Simulation summary

Within hybrid DFT (HSE06), calcite-type aluminum orthoborate is found to have a formation energy per atom of -2.83 eV atom⁻¹. monoclinic NbVP2S6 in C2 was studied in r2SCAN+rVV10, where its formation energy per atom equals -0.69 eV atom⁻¹. monoclinic CuV2O4 in C2/m was studied in DFT (r2SCAN), where its formation energy per atom equals -2.06 eV atom⁻¹. Within DFT (PBE), hexagonal ErPdSn in P-62m is found to have a formation energy per atom of -0.92 eV atom⁻¹. Within vdW-DF-cx, cubic K2SnBr6 in Fm-3m is found to have a formation energy per atom of -1.20 eV atom⁻¹. Experimentally, K2SnBr6 (phase not stated) has a formation enthalpy of -1218 kJ/mol (298 K). monoclinic HoAu4 in P21/m was studied in DFT (PBE), where its formation energy per atom equals -0.58 eV atom⁻¹. Within DFT (r2SCAN), trigonal LiLaS2 in P3m1 is found to have a formation energy per atom of -2.08 eV atom⁻¹. Within DFT (r2SCAN), tetragonal Ba2(O2)F2 in I41md is found to have a formation energy per atom of -2.99 eV atom⁻¹.